With DD-PBE0 on HSE06 geometries, we obtain for the Cl_O-Ca_Al associate in alpha-Al₂O₃ (charge +2, spin 1, about C1 symmetry, nucleus: Al with 6 O at 1.80 to 2.11 Å, 5.9 Å from the atom with the most spin) a Voronoi atomic spin population ρ of -0.008 electrons.
With GGA-PBEsol, we obtain for the band of the in-plane vibration of H bonded to three Mo (the lower in wavenumber of 2 such; one mode per cell) at the reacting site before the step C5H5* + H* → CpH (earlier: CpH dissociates at a bond to H) on Mo(110) (clean) (lateral cell size 1.1 nm²) (remark: such values missed their lab check in r2SCAN+rVV10) a ν̃_harm of 785 cm^-1.
With r2SCAN meta-GGA, we obtain for an O atom (bonded to 4 In; 2.80 Å from the defect) at an O vacancy (charge +2; the missing O was bonded to 3 In and 1 Ga; nearest metals In at 2.3 Å, Ga at 2.4 Å, In at 2.5 Å, In at 3.2 Å and Ga at 3.5 Å) in amorphous In-Ga oxide (In:Ga = 2:1) (remark: such values missed their lab check; a learned potential made the glass) a C_Q (e²qQ/h) of ¹⁷O of -3.58 MHz and an electric field gradient asymmetry parameter of 0.73.
With CCSD(T) with measured sublimation enthalpies and rev-vdW-DF2's formation energy of the solid, we obtain for the reaction 1/2 [ScBr3]2(g) + 4 SiHCl3(g) → ScSi(s) + 3 SiBrCl3(g) + 1/2 H2(g) + 3 HCl(g) a ΔH_rxn(298 K) of 3.76 eV.